{"compound": "BaLaAg2Sb2", "space_group": "P-3m1", "method": "GGA-PBEsol", "lowest optical phonon at the zone centre (negative if imaginary) [cm⁻¹]": 59.14, "resistivity from phonons at 300 K (in the basal plane) [μΩ cm]": 69.15, "resistivity from phonons at 300 K (along c) [μΩ cm]": 463.8, "electron-phonon coupling constant λ": 0.483, "electrons' mean free path at 300 K [nm]": 3.248}